WC run on Hf2ZrIn3(010) surface [Cmmm], 19.7-Å-thick slab (remark: doubtful) finished: near-Fermi-level density of states (DOS, window half-width ≈ 0.2 eV) = 0.704 states/eV per atom
r2SCAN+D3(BJ)+SOC run on MgZr4Cu(110) surface [P4/mmm], 8.8-Å-thick slab (remark: doubtful: the average over energy may be far from the value at the Fermi level itself, and can even change the other way) finished: near-Fermi-level density of states (DOS, window half-width ≈ 0.2 eV) = 1.040 states/eV per atom
hybrid DFT (HSE06) run on RuCuZn2, (110) slab, roughly 8 angstroms thick finished: near-Fermi-level density of states (DOS, window half-width ≈ 0.2 eV) = 0.238 states/eV per atom
DFT-PBEsol run on AuInSb(11-20) surface [P3m1], 10.1-Å-thick slab finished: near-Fermi-level density of states (DOS, window half-width ≈ 0.2 eV) = 0.473 states/eV per atom
hybrid DFT (HSE06) run on LaYAu4, (101) film, about 10 Å thick, with Pd for the outermost Au finished: near-Fermi-level density of states (DOS, window half-width ≈ 0.2 eV) = 0.412 states/eV per atom
DFT (r2SCAN) run on TaNb3C2 [Pmn21], (100) surface, 9.2 Å film finished: near-Fermi-level density of states (DOS, window half-width ≈ 0.2 eV) = 0.520 states/eV per atom
hybrid DFT (HSE06) run on Co3Ga, (100) slab, roughly 7 angstroms thick finished: near-Fermi-level density of states (DOS, window half-width ≈ 0.2 eV) = 0.275 states/eV per atom, spin polarisation in the vicinity of the Fermi level = -12.79 %, maximum atom-resolved spin moment = 1.903 Bohr magnetons
r2SCAN+SOC run on SrAuP(100) surface [Immm], 6.4-Å-thick slab finished: near-Fermi-level density of states (DOS, window half-width ≈ 0.2 eV) = 0.303 states/eV per atom
DFT-PBEsol run on Ag2Al [P4/nmm], (101) surface, 11.1 Å film finished: near-Fermi-level density of states (DOS, window half-width ≈ 0.2 eV) = 0.353 states/eV per atom
r2SCAN+D3(BJ) run on TiWCu [P4/nmm], (100) surface, 6.3 Å film finished: near-Fermi-level density of states (DOS, window half-width ≈ 0.2 eV) = 0.941 states/eV per atom
HISS run on MgHf2C [R3m], (11-20) surface, 6.5 Å film finished: near-Fermi-level density of states (DOS, window half-width ≈ 0.2 eV) = 0.492 states/eV per atom
DFT (r2SCAN) run on Fe3Ir8, (100) slab, slab thickness ca. 8 Å, Miller indices {510} in the underlying cubic lattice, Pt substitution at the outermost Ir positions finished: near-Fermi-level density of states (DOS, window half-width ≈ 0.2 eV) = 0.912 states/eV per atom, spin polarisation in the vicinity of the Fermi level = -2.92 %, maximum atom-resolved spin moment = 3.346 Bohr magnetons
optB88-vdW run on Nb5Cr4Fe [P4/mmm], (101) surface, 9.0 Å film finished: near-Fermi-level density of states (DOS, window half-width ≈ 0.2 eV) = 1.055 states/eV per atom, spin polarisation in the vicinity of the Fermi level = -8.06 %, maximum atom-resolved spin moment = 3.554 Bohr magnetons
r2SCAN+D4+SOC run on Au7Ag2 [P-31m] finished: near-Fermi-level density of states (DOS, window half-width ≈ 0.2 eV) = 0.259 states/eV per atom
DFT (r2SCAN) run on YRh2PdGa4(11-20) surface [R-3m], 10.5-Å-thick slab finished: near-Fermi-level density of states (DOS, window half-width ≈ 0.2 eV) = 0.493 states/eV per atom
DFT (r2SCAN) run on ZrCuSi2 [P4/nmm], (100) surface, 5.5 Å film finished: near-Fermi-level density of states (DOS, window half-width ≈ 0.2 eV) = 0.505 states/eV per atom
r2SCAN-L run on Ca3Pt2Au [Cmmm] finished: near-Fermi-level density of states (DOS, window half-width ≈ 0.2 eV) = 0.299 states/eV per atom
TM run on SrMg5In2 [Immm], (010) surface, 8.7 Å film (remark: doubtful) finished: near-Fermi-level density of states (DOS, window half-width ≈ 0.2 eV) = 0.523 states/eV per atom
hybrid DFT (HSE06) run on CaPtAl(100) surface [P4/nmm], 6.3-Å-thick slab (remark: doubtful) finished: near-Fermi-level density of states (DOS, window half-width ≈ 0.2 eV) = 0.302 states/eV per atom
HSE12+SOC run on Nb3W2Mo [P4mm] finished: near-Fermi-level density of states (DOS, window half-width ≈ 0.2 eV) = 0.518 states/eV per atom
PBEsol+SOC run on Co4PdNi [P-6m2] finished: near-Fermi-level density of states (DOS, window half-width ≈ 0.2 eV) = 0.805 states/eV per atom, maximum atom-resolved spin moment = 1.725 Bohr magnetons, max. abs. orbital moment on a single atom = 0.069 Bohr magnetons
r2SCAN+SOC run on ScPd6Sn2(10-10) surface [P-62m], 6.5-Å-thick slab (remark: doubtful) finished: near-Fermi-level density of states (DOS, window half-width ≈ 0.2 eV) = 0.342 states/eV per atom
DFT (LDA) run on V3CrMn(001) surface [Cmcm], 8.1-Å-thick slab finished: near-Fermi-level density of states (DOS, window half-width ≈ 0.2 eV) = 0.949 states/eV per atom
DFT (r2SCAN) run on PtCuAl(11-20) surface [P-3m1], 6.4-Å-thick slab (remark: doubtful) finished: near-Fermi-level density of states (DOS, window half-width ≈ 0.2 eV) = 0.411 states/eV per atom
r2SCAN+rVV10 run on Mg4Sc5Rh(101) surface [P4/mmm], 9.6-Å-thick slab (remark: doubtful) finished: near-Fermi-level density of states (DOS, window half-width ≈ 0.2 eV) = 1.228 states/eV per atom
v2-sregTM run on VSb3Se8 [R-3m], 2D slab, 2 layers thick (remark: doubtful) finished: near-Fermi-level density of states (DOS, window half-width ≈ 0.2 eV) = 0.327 states/eV per atom, spin polarisation in the vicinity of the Fermi level = 16.97 %
MS-PBEl run on V5Pd(110) surface [C2/m], 11.4-Å-thick slab finished: near-Fermi-level density of states (DOS, window half-width ≈ 0.2 eV) = 0.950 states/eV per atom
OFR2 run on Sb3Te2Se2 [C2/m] finished: near-Fermi-level density of states (DOS, window half-width ≈ 0.2 eV) = 0.399 states/eV per atom
DFT-PBEsol run on HfRhCuZn(110) surface [F-43m], 6.6-Å-thick slab finished: near-Fermi-level density of states (DOS, window half-width ≈ 0.2 eV) = 0.659 states/eV per atom
DFT (r2SCAN) run on HfNbCSn [P-3m1] finished: near-Fermi-level density of states (DOS, window half-width ≈ 0.2 eV) = 0.337 states/eV per atom
DFT-PBEsol run on Mg4Pt2GaGe(11-20) surface [P-6m2], 4.4-Å-thick slab finished: near-Fermi-level density of states (DOS, window half-width ≈ 0.2 eV) = 0.612 states/eV per atom
DFT (r2SCAN) run on MgSc3Zn, (010) slab, ~10 Å thick ({001} of the parent tetragonal lattice), outermost Sc replaced by Li finished: near-Fermi-level density of states (DOS, window half-width ≈ 0.2 eV) = 0.702 states/eV per atom